Computed values

| formula | space group | case | method | remark | result |
|---|---|---|---|---|---|
| amorphous Ga-Zn mixed oxide with a molar Ga-to-Zn ratio of 2:1 | - | O atom (bonded to 2 Ga and 1 Zn; 3.87 Å from the defect) at an O vacancy with one H 2.6 Å away (charge -1; as H on metal; the missing O was bonded to 3 Ga; the metals nearest to the vacant site are Ga at 1.4 Å, Ga at 1.6 Å, Ga at 2.2 Å, Ga at 3.4 Å and Zn at 3.4 Å) | r2SCAN meta-GGA | not checked against measurements; a learned potential made the glass; metals trap two of the electrons; without the cell's charged background, about 0.2 eV higher per unit of positive charge; with the core hole its sign may differ | initial-state O 1s binding-energy shift (relative to its element's mean in the defect-free film) -0.05 eV; initial-state O 1s binding-energy shift (relative to the same atom without the defect) -0.17 eV |
| monoclinic HfO2 | P21/c | In on Hf's site next to N on O's site, charge +1, spin 1/2, on the O site with 3 Hf at a mean 2.08 Å, about C1 symmetry, nucleus: O with 3 Hf at 2.07 to 2.16 Å, 2.59 Å from the atom with the most spin | HSE06 hybrid DFT | - | isotropic ¹⁷O hyperfine coupling a -6.60 MHz; axial ¹⁷O hyperfine coupling b (A∥ = a + 2b) -5.52 MHz; quadrupole coupling eQVzz/h of ¹⁷O 0.82 MHz; field-gradient asymmetry η 0.89; net spin on the atom (in its Voronoi cell) 0.033 electrons; net s spin on the atom (in its PAW sphere) 0.001 electrons |
| amorphous In-Zn oxide (In:Zn = 2:1) | - | O atom (bonded to 4 In; to 3 In without the defect; 3.72 Å from the defect) at an O vacancy (charge +2; the missing O was bonded to 4 In; nearest metals In at 2.4 Å, In at 2.4 Å, In at 2.7 Å, In at 2.9 Å and Zn at 3.6 Å) | r2SCAN meta-GGA | not checked against measurements; a learned potential made the glass; without the cell's charged background, about 0.2 eV higher per unit of positive charge; with the core hole its sign may differ | initial-state O 1s binding-energy shift (relative to its element's mean in the defect-free film) 0.52 eV; initial-state O 1s binding-energy shift (relative to the same atom without the defect) 0.34 eV |
| titanium nitride Ti<sub>2</sub>N | P4<sub>2</sub>/mnm | cleavage along the (100) plane, anti-rutile-type structure, with a stepped cut in a cell of 3.02 × 9.87 Å | PBEsol on rescaled r²SCAN geometries | not checked against measurements; may be of another magnetic state | relaxed work of separation (both faces together, for the lowest structure found in r2SCAN) 5.89 J/m² |